{"formula": "AgInCl4", "sg": "C2/m", "case": "+1.5% biaxial strain in the (100) plane", "xc": "PBE+D3(BJ)", "E_strain [meV/atom]": 1.769, "average in-plane normal stress (+ tensile, − compressive) [GPa]": 0.839}
{"formula": "AlInN2", "sg": "R3m", "case": "+2% biaxial strain in the (0001) plane, other dimensions held", "xc": "PET-OMAD-S (machine-learned potential)", "E_strain [meV/atom]": 11.27, "average in-plane normal stress (+ tensile, − compressive) [GPa]": 6.724}